According to PBE+D3(BJ), hexagonal B2NP [P-6m2, no. 187] has an electron effective mass m* of 0.11 m₀. At the DFT (PBE) level, a nanosheet of ordered W0.5Mo0.5O2 shows an electron effective mass m* of 0.42 m₀. According to PBE+D3(BJ), Ga4TeSe3 [P3m1] (-0.5% biaxial strain in the (0001) plane) has an electron effective mass m* of 0.09 m₀. According to rVV10, orthorhombic SnO [Pmn21, no. 31] (-1% biaxial strain in the (010) plane) has an electron effective mass m* of 0.33 m₀.